Simulation summary

Within DFT (r2SCAN), the Σ59 (553)[1-10] symmetric tilt grain boundary in fcc Au is found to have a shortest Au-Au contact of 2.73 angstrom.